Calculated properties

polar orthorhombic (Pca21) ZrO2 with Y on 6.25% of the cation sites, compensating vacancies on 1.56% of the O sites and uncompensated vacancies on 1.56% of the O sites, stress-free, one quasi-random Zr30Y2O62 cell, uniform polarization reversal through the tetragonal structure
functional: HSE06 on r2SCAN+rVV10 geometries
calculated band-gap energy (at the transition state): 2.06 eV

amorphous SiO2 surface bearing 4.1 OH groups per nm², reaction O-H* + HfCl4 → O-HfCl3* + HCl at a full inhibitor layer of acetic acid (bound by AcOH + OH* → C2H3O2* + H2O; 3.4 per nm²), supercell area 1.45 nm², p_gas = 10 Pa
functional: transition-state theory on optB88-vdW//r2SCAN+rVV10
remark: not checked against measurements; one patch of a glass that a learned potential made; the slab has a lower form; with estimated vibrations
log10(r_net / s⁻¹) per site at 150 °C, competing reactions neglected: -0.8
log10(r_net / s⁻¹) per site at 250 °C, competing reactions neglected: 1.2
log10(r_net / s⁻¹) per site at 350 °C, competing reactions neglected: 1.0

bare TiN(100), bis(ethylcyclopentadienyl)ruthenium adsorbed on a full inhibitor layer of trichloro(propyl)silane (bound by Si(nPr)Cl3 → SiC3H7Cl2* + Cl*; 1.7 per nm²), 1.78 nm² cell
functional: transition-state theory on optB88-vdW//r2SCAN+rVV10
remark: not checked against measurements; with estimated vibrations
Arrhenius E_des for intact molecular desorption at 250 °C: 1.00 eV
log10 k_des (k_des in s⁻¹) for desorption of the intact molecule at 150 °C: 6.3
log10 k_des (k_des in s⁻¹) for desorption of the intact molecule at 250 °C: 8.6
log10 k_des (k_des in s⁻¹) for desorption of the intact molecule at 350 °C: 10.2

gas-phase reaction SiMe3(OSiH3) → SiMe3 + OSiH3
functional: a collision-limit estimate on ωB97M-V//PBE0-D3(BJ)
remark: not checked against measurements
upper limit of log10 k∞ (k∞ in s⁻¹) at 200 °C: -44.6
upper limit of log10 k∞ (k∞ in s⁻¹) at 300 °C: -33.5
upper limit of log10 k∞ (k∞ in s⁻¹) at 400 °C: -25.7

reactant complex of the gas-phase insertion MoH2Cp2 + SiCl2 → MoH(SiHCl2)Cp2, in the singlet electronic state
functional: PW6B95-D3(BJ)//ωB97X-D3(BJ)
remark: not checked against measurements
298 K enthalpy referenced to the isolated reactants: -75.5 kJ mol⁻¹

β-Si3N4(0001) with 6.0 NH2 and 6.0 NH per nm², reaction N-H* + MoCl5 → N-MoCl4* + HCl (first ligand exchange), 1.50 nm² cell
functional: HSE06-D3(BJ)//r2SCAN+rVV10
remark: r2SCAN+rVV10 missed its lab check on barriers; a lower path may exist; includes a rearrangement after desorption
max(Ej − Ei) over all states i and later states j of the reaction path, including the desorbed state: 0.29 eV

dissociative ionization of gaseous SiHBr2 into SiHBr + Br⁺ + 2 e⁻ by electron impact
functional: ωB97M-V//ωB97X-D3(BJ)
remark: not checked against measurements
thermodynamic energy threshold E_thr at 0 K: 14.18 eV

one K adatom on free-standing monolayer 1H-MoS2 with one Mo replaced by Re, at its adsorption site
functional: r2SCAN+rVV10
q_Bader(K): 0.91 e
Hirshfeld moment on K: 0.00 Bohr magnetons
total spin moment M_tot: 0 Bohr magnetons
shortest K–S distance d_min: 3.10 Å